{"compound": "Al₂Mg (100)", "space_group": "Cmcm", "system": "8.3 Å thick film", "method": "PBEsol", "calculated VBM–CBM gap [eV]": 0.00}
{"compound": "HfAgRbTe₃ (010)", "space_group": "P2₁/m", "system": "8.3 Å thick film", "method": "PW91", "VBM depth below vacuum [eV]": 4.47}
{"compound": "NbLaO₄", "space_group": "I4₁/a", "system": "neutral lanthanum-site vacancy, vs. pure elements, 24 atoms/cell", "method": "PBEsol", "formation energy [eV]": 14.83}
{"compound": "ordered Ga₀.₇₅Al₀.₂₅Sb", "space_group": "R3m", "method": "LDA", "cell parameter a [Å]": 4.300, "c [Å]": 42.04}
{"compound": "Ru₃AlZr₂", "space_group": "P3̄m1", "method": "PBEsol", "calculated density [g cm⁻³]": 9.051, "mean nearest-neighbour distance [Å]": 2.662, "cell parameter a [Å]": 4.487, "c [Å]": 5.395, "mean separation ⟨d⟩ between zirconium and its 8 closest neighbors [Å]": 2.729, "mean separation ⟨d⟩ between aluminum and its 8 closest neighbors [Å]": 2.738}
{"compound": "ordered In₀.₈Ga₀.₂As", "space_group": "Cm", "system": "neutral arsenic-site vacancy (site 4 of 5), calculated in a cell of 30 atoms", "method": "r2SCAN", "mean outward displacement of first-shell atoms from the defect site [Å]": -0.302, "largest displacement magnitude among host-lattice atoms [Å]": 0.547}
{"compound": "NiRuHf₂ (110)", "space_group": "P4/mmm", "system": "4.5 Å thick film", "method": "WC", "WF [eV]": 3.58}
{"compound": "InScLi₂O₄ (100)", "space_group": "I4̄m2", "system": "6.4 Å thick film", "method": "PBEsol", "VBM depth below vacuum [eV]": 5.32}
{"compound": "Ru₉WNbTa", "space_group": "P3m1", "method": "PBE", "remark": "doubtful: it includes the strain energy of another functional's geometry", "ΔE_f [eV atom⁻¹]": -0.10}
{"compound": "chalcopyrite TlCuSe₂ (110)", "system": "8.3 Å thick film", "method": "PBE+D3(BJ)", "calculated VBM–CBM gap [eV]": 0.20}
{"compound": "alpha-PbO2-type TiO₂", "system": "neutral oxygen-site vacancy, supercell of 24 atoms, under oxygen-rich conditions", "method": "MACE-MPA-0 (machine-learned potential)", "formation energy [eV]": 4.93}
{"compound": "Sn₄S₅Se₂Te", "space_group": "Cm", "system": "neutral sulfur-site vacancy (site 3 of 4), calculated in a cell of 24 atoms", "method": "PBE", "mean outward displacement of first-shell atoms from the defect site [Å]": 0.093, "largest displacement magnitude among host-lattice atoms [Å]": 0.518}
{"compound": "ordered NiGe₀.₅Si₀.₅ (110)", "space_group": "Pmm2", "system": "9.1 Å thick film", "method": "LDA", "WF [eV]": 4.75}
{"compound": "Al₅Cu₃Ru₂ (110)", "space_group": "C2/m", "system": "11.9 Å thick film", "method": "PBEsol", "mean nearest-neighbour distance [Å]": 2.481, "distance between the top and bottom atomic planes of the slab [Å]": 10.97, "minimum distance between any two atoms [Å]": 2.436}
{"compound": "ZnWO4", "space_group": "P2/c", "system": "(001) surface, 7.4 Å film", "method": "PBEsol", "E_vac − E_CBM [eV]": 5.56}
{"compound": "GeSi₂O₆", "space_group": "C2", "system": "hydrogen on the oxygen site (site 2 of 3), with 16.7% hydrogen", "method": "LDA", "net μ_spin per cell [μ_B]": 1, "highest spin moment of any atom [μ_B]": 0.208}
{"compound": "ordered Sc₂Se₀.₅S₂.₅", "system": "neutral sulfur-site vacancy (site 1 of 5) in a sheet, vs. pure elements, 30 atoms/cell", "method": "r2SCAN+D3(BJ)-ATM", "formation energy [eV]": 3.72}
{"compound": "RhLaGe₃", "space_group": "Fmm2", "system": "at a (110) biaxial strain of +1.2%, indices referred to the ordered structure's axes", "method": "optB88-vdW", "average DOS within approximately ±0.4 eV of the Fermi level [states/eV per atom]": 0.315}
{"compound": "Janus PtSSe", "space_group": "P3m1", "method": "PBE+D3(BJ)", "cell parameter a [Å]": 3.676, "c [Å]": 4.719}
{"compound": "Al₄W", "space_group": "P1", "system": "silicon on the aluminum site (site 7 of 7), 1 out of 24", "method": "PBE", "substitution energy E_sub [eV]": -0.04}
{"compound": "NbVO₄", "space_group": "I4₁md", "method": "HSE06", "magnetization M [μ_B/atom]": 0.33}
{"compound": "ferroelectric orthorhombic HfO₂", "system": "neutral lithium interstitial, supercell of 24 atoms, under hafnium-rich conditions", "method": "TPSS", "remark": "doubtful: it includes the strain energy of another functional's geometry", "formation energy [eV]": 2.15}
{"compound": "Hg2AlIn3Se8", "space_group": "C2", "method": "PET-OMAD-S (machine-learned potential)", "volume per atom [Å3/atom]": 27.7}
{"compound": "K3P", "space_group": "P63/mmc", "system": "(0001) surface, 4.9 Å film", "method": "PBEsol", "E_vac − E_CBM [eV]": 1.66}
{"compound": "LiHg₃", "space_group": "P6₃/mmc", "system": "neutral lithium antisite on the mercury site, supercell of 24 atoms, under lithium-rich conditions", "method": "PBE", "formation energy [eV]": -0.78}
{"compound": "CrCuS₂ (112̄0)", "space_group": "R3m", "system": "3.5 Å thick film", "method": "HSE06", "WF [eV]": 5.51}
{"compound": "Sc₂O₃ (0001)", "space_group": "R3̄c", "system": "9.6 Å thick film", "method": "PBE", "surface energy σ [J/m²]": 1.21}
{"compound": "BeLiAs (100)", "space_group": "P4/nmm", "system": "14.9 Å thick film", "method": "PBE", "remark": "doubtful: it includes the strain energy of another functional's geometry", "surface energy σ [J/m²]": 0.57}
{"compound": "ordered AlSe₀.₅S₀.₅", "space_group": "R3m", "system": "freestanding sheet, 2L", "method": "PBE+D3(BJ)", "calculated VBM–CBM gap [eV]": 1.70}
{"compound": "Mo₂WS₆", "space_group": "Cm", "system": "freestanding sheet, 1-layer", "method": "optB88-vdW", "VBM depth below vacuum [eV]": 6.06}
{"compound": "Cd₃Se₂Te", "space_group": "P3m1", "system": "sulfur on the selenium site (site 1 of 2), 1 out of 18", "method": "r2SCAN", "cell parameter a [Å]": 4.431, "c [Å]": 10.86, "average bond length at the dopant site (4 nearest neighbors) [Å]": 2.594, "change in cell volume per atom [%]": -0.432}
{"compound": "ordered InSe₀.₇₅S₀.₂₅", "space_group": "Pm3̄m", "method": "LDA", "K_0 [GPa]": 66}